Calculated properties

With DFT-PBEsol, we obtain for Cu3Ti (space group Fm-3m) a Poisson's ratio (Hill average) of 0.372. Calculations on Li2N3Br (space group P4/mbm) with DFT-HSE06 yield a calculated band gap of 4.51 eV.